## a-InGaZnO (In:Ga:Zn = 1:2:1), O atom (bonded to 2 Ga and 1 Zn; to 1 In, 2 Ga and 1 Zn without the defect; 2.36 Å from the defect) at an O vacancy (charge +2; the missing O was bonded to 2 Ga and 1 Zn; nearest metals Ga at 1.9 Å, Zn at 2.3 Å, Ga at 2.6 Å, Zn at 3.2 Å and Zn at 3.2 Å)
LAK on r2SCAN geometries results
remark: such values missed their lab check; a learned potential made the glass
nuclear quadrupole coupling constant C_Q of ¹⁷O: 4.77 MHz

## amorphous Ga-Zn oxide (Ga:Zn = 2:1), Zn atom (with a share of the trapped electrons; neighbours O at 1.99, 2.10 and 2.35 Å; nearest metal Ga at 2.37 Å; 3.24 Å from the defect) at an O vacancy holding one H (charge -1; as H on metal; the missing O was bonded to 2 Ga and 2 Zn; nearest metals Ga at 1.6 Å, Ga at 2.1 Å, Zn at 2.4 Å, Zn at 3.3 Å and Zn at 3.4 Å)
HSE06 ΔSCF on r2SCAN geometries results
remark: not checked against measurements; a learned potential made the glass; metals trap two of the electrons; includes a lasting rearrangement of the glass; without the cell's charged background, about 0.2 eV higher per unit of positive charge
Zn 2p XPS binding energy shift vs. the mean over Zn atoms in the defect-free film: 0.01 eV

## the sublimation Fe2(iPr-amd)4(s) → Fe2(iPr-amd)4(g), molecular crystal, space group C2/c, 2 formula units per primitive cell
rev-vdW-DF2 results
remark: this method missed its lab check on differences between like compounds; this functional's sublimation energies depend on the pseudopotentials
sublimation energy excluding zero-point and thermal contributions: 175.6 kJ mol⁻¹
ΔH_subl at 298 K (est., static energy less 2RT): 170.6 kJ mol⁻¹
cohesive energy of the crystal relative to unrelaxed molecules: 178.9 kJ mol⁻¹
energy change upon gas-phase geometry optimization of a molecule extracted from the crystal: -3.3 kJ mol⁻¹

## gaseous InBr2, name: indium dibromide
binary-encounter-Bethe (BEB) theory on G0W0 levels//ωB97X-D3(BJ) results
remark: not checked against measurements
total ionization cross section at an incident electron energy of 70 eV: 12.9 Å²
total ionization cross section at an incident electron energy of 100 eV: 12.2 Å²
total ionization cross section at an incident electron energy of 200 eV: 9.40 Å²
total ionization cross section at an incident electron energy of 500 eV: 5.48 Å²
total ionization cross section at an incident electron energy of 1000 eV: 3.33 Å²

## a-SiO2 with OH:Si = 1:6 (Si36O75H6 cell), reaction Si-OH + H2S → Si-SH + H2O of one molecule with one Si-OH bond, at one 1.61 Å bond picked for a low transition state, with the attacked Si bonded to 4 O, and the leaving O to 1 H and 1 Si at an angle of 125° to the bond
r2SCAN+rVV10 results
remark: this method missed its lab check on reaction energies; the glass is a bond-switching model
ΔG_rxn (25 °C, gas-phase byproduct, each gas at 1 bar): 0.91 eV
ΔG_rxn (400 °C, gas-phase byproduct, each gas at 1 bar): 0.92 eV
ΔG_rxn (900 °C, gas-phase byproduct, each gas at 1 bar): 0.93 eV

## gallium zinc oxide (amorphous, 1 Ga per 1 Zn), O atom (bonded to 1 Ga and 2 Zn at 1.85 to 2.02 Å), defect-free, quenched sample 5
HSE06 on r2SCAN geometries results
remark: such values missed their lab check; a learned potential made the glass
nuclear quadrupole coupling constant C_Q of ¹⁷O: 2.90 MHz

## a-InGaZnO (In:Ga:Zn = 3:2:1), Ga atom (bonded to 4 O; to 5 O without the defect; 2.06 Å from the defect) at an O vacancy (charge +2; the missing O was bonded to 2 In and 1 Ga; nearest metals Ga at 2.1 Å, In at 2.4 Å, In at 2.4 Å, In at 3.5 Å and Ga at 3.7 Å)
r2SCAN results
remark: not checked against measurements; a learned potential made the glass; without the cell's charged background, about 0.2 eV higher per unit of positive charge; with the core hole its sign may differ
initial-state contribution to the Ga 1s binding energy shift from the average over Ga atoms in the defect-free film: 0.19 eV
defect-induced initial-state shift in the Ga 1s binding energy of the same atom: 0.62 eV

## aqueous reaction H3PO4 + Sc(OH)2(OScF2(H2O))(H2O) → ScF2(OP(O)(OH)2)(H2O) + Sc(OH)3(H2O), undissociated molecules at 1 mol/L in pure water, no explicit solvent
ωB97M-V/C-PCM//B3LYP-D4 results
remark: checked against only a few measurements
free-energy change ΔG from reactants to products at 25 °C: -3.6 kJ mol⁻¹